[DFT-r2SCAN] Ca5MgTe6 (#157) (remark: doubtful: the cell and its end members may not have kept one structure): energy of mixing from MgTe and CaTe in the P63mc structure = 28.50 meV/atom
[DFT (LDA)] CaMg2Te3 (Cmcm) (remark: doubtful: it includes the strain energy of another functional's geometry): energy of mixing from MgTe and CaTe in the P63mc structure = 48.89 meV/atom